zinc blende AlN with Mg on 25% of the cation sites and Zr on 25% of the cation sites, stress-free, one quasi-random Al24Mg12Zr12N48 cell; r2SCAN+rVV10 (remark: not checked against measurements); energy relative to the wurtzite phase 173.8 meV per formula unit
layered hexagonal (held flat) GaN with Be on 16.7% of the cation sites and Si on 16.7% of the cation sites, stress-free, one quasi-random Ga32Be8Si8N48 cell; LDA (remark: not checked against measurements); energy relative to the wurtzite phase 475.9 meV per formula unit
rocksalt-structured ZnO with substitutional Y (8.33% of cation sites) and charge-compensating cation vacancies (4.17% of cation sites), no applied stress, one SQS realization with cell contents Zn₄₂Y₄O₄₈; PBEsol (remark: the same calculation in r2SCAN+rVV10 missed its lab check); energy relative to the wurtzite phase 137.4 meV per formula unit
zinc blende AlN with Zn on 12.5% of the cation sites and Ge on 12.5% of the cation sites, stress-free, one quasi-random Al36Zn6Ge6N48 cell; r2SCAN+rVV10 (remark: not checked against measurements); energy relative to the wurtzite phase -7.6 meV per formula unit
rock salt-type AlN:Be,Ge (8.33% Be, 8.33% Ge, relative to all cations), no applied stress, one SQS realization with cell contents Al₄₀Be₄Ge₄N₄₈; HSE06 on r2SCAN+rVV10 geometries (remark: the same calculation in r2SCAN+rVV10 missed its lab check); energy relative to the wurtzite phase 383.0 meV per formula unit
zinc blende ZnS with Mg on 41.7% of the cation sites, stress-free, one quasi-random Zn28Mg20S48 cell; r2SCAN+rVV10 (remark: not checked against measurements); energy relative to the wurtzite phase 2.0 meV per formula unit
layered hexagonal (held flat) GaN with Sr on 4.17% of the cation sites and Ti on 4.17% of the cation sites, stress-free, one quasi-random Ga44Sr2Ti2N48 cell; PBEsol (remark: not checked against measurements); energy relative to the wurtzite phase 415.1 meV per formula unit
zinc blende GaN with Be on 8.33% of the cation sites and Ti on 8.33% of the cation sites, stress-free, one quasi-random Ga40Be4Ti4N48 cell; r2SCAN (remark: not checked against measurements); energy relative to the wurtzite phase 3.0 meV per formula unit
rock salt AlN with Zn on 12.5% of the cation sites and W on 4.17% of the cation sites, stress-free, one quasi-random Al40Zn6W2N48 cell; PBEsol (remark: the same calculation in r2SCAN+rVV10 missed its lab check); energy relative to the wurtzite phase 217.5 meV per formula unit
rock salt-type GaN:Mg,Ge (16.7% Mg, 16.7% Ge, relative to all cations), no applied stress, one SQS realization with cell contents Ga₃₂Mg₈Ge₈N₄₈; r2SCAN (remark: the same calculation in r2SCAN+rVV10 missed its lab check); energy relative to the wurtzite phase 709.9 meV per formula unit
zb-Zn₀.₆₇Mg₀.₃₃O supercell with Li substituted at 8.33% of the cation positions and 4.17% of the O positions emptied to compensate, no applied stress, one SQS realization with cell contents Zn₂₈Mg₁₆Li₄O₄₆; r2SCAN+rVV10 (remark: not checked against measurements); energy relative to the wurtzite phase 36.1 meV per formula unit
magnesium-doped ZnS, hexagonal BN-like polymorph with planarity enforced, 8.33% cation-site doping, no applied stress, one SQS realization with cell contents Zn₄₄Mg₄S₄₈; HSE06 on r2SCAN+rVV10 geometries (remark: not checked against measurements); energy relative to the wurtzite phase 311.9 meV per formula unit
zinc-doped BeO, hexagonal BN-like polymorph with planarity enforced, 33.3% cation-site doping, no applied stress, one SQS realization with cell contents Be₃₂Zn₁₆O₄₈; PBEsol (remark: not checked against measurements); energy relative to the wurtzite phase 255.2 meV per formula unit
zinc blende Al0.75Sc0.25N with Zn on 2.08% of the cation sites and Zr on 2.08% of the cation sites, stress-free, one quasi-random Al34Sc12ZrZnN48 cell; r2SCAN+rVV10 (remark: not checked against measurements); energy relative to the wurtzite phase 106.8 meV per formula unit
B-La codoped zincblende AlN with 4.17% and 4.17% of the cations replaced, respectively, no applied stress, one SQS realization with cell contents Al₄₄B₂La₂N₄₈; HSE06 on r2SCAN+rVV10 geometries (remark: not checked against measurements); energy relative to the wurtzite phase 56.4 meV per formula unit
nonpolar layered hexagonal AlN in which the layers are held flat, calcium substitutes for 6.25% of the cations and 2.08% of the nitrogen sites are left empty to compensate, no applied stress, one SQS realization with cell contents Al₄₅Ca₃N₄₇; r2SCAN+rVV10 (remark: not checked against measurements); energy relative to the wurtzite phase 181.0 meV per formula unit